Formula & Space group & System & Method & Result \\
\hline
ordered Cd0.5Hg0.5S & R-3m & - & PET-OMAD-S (machine-learned potential) & volume 20.0 Å³/atom \\
TiBrClI2 & Cmmm & 2 + 2 superlattice & r²SCAN+D3(BJ) & volume 31.2 Å³/atom \\
lutetium oxybromide & - & 2D form, two layers, turned 180°, Br over O & HISS+SOC & theoretical smallest direct gap 5.545 eV \\
Nb5Mn & Cmmm & - & SevenNet-l3i5 (machine-learned potential) & formation energy 0.06 eV/atom \\
Au3CuIn & P3m1 & - & PET-OMat-S (machine-learned potential) & elastic constant C11 92.53 GPa; elastic constant C12 120.2 GPa; elastic constant C13 74.74 GPa; elastic constant C33 130.5 GPa; elastic constant C44 -6.40 GPa \\
MoWBC2 & Imm2 & 3 + 3 superlattice & r2SCAN & formation energy 0.35 eV/atom \\
Cu2Ni2InSb & P-4m2 & 2 + 2 superlattice & vdW-DF-cx & formation energy 0.08 eV/atom \\
InHS & P-1 & - & HSE06+D3 & volume 22.7 Å³/atom \\